Calculated properties

## 4H-SiC(000-1), with one H on each top C atom, after adsorbing 2.0 H per nm², 0.98 nm² cell
r²SCAN+rVV10 results
remark: a rebuilt layer, which a real surface needn't reach; from a provisional projection; on the hexagonally stacked one of this polytype's two terraces
mean ICOHP of the intact C–Si back bonds before modification, for surface C bonded to 1 H of the added atoms: -7.21 eV
⟨ICOHP⟩ of intact C–Si backbonds, after modification, surface C with 1 added H: -7.37 eV